DFT results

With DD-RSH-CAM, we obtain for nitrogen at an interstitial site (Nᵢ) in monoclinic ZrO₂ (No. 14) (remark: the guest may have taken a host atom's site) a distance from the N atom to its nearest neighbour, Zr (charge -3) of 2.00 Å.